Computed values

With r²SCAN+U, we obtain for MnO8Sn2Te (space group Cmmm, no. 65) an atomic volume of 12 Å3/atom.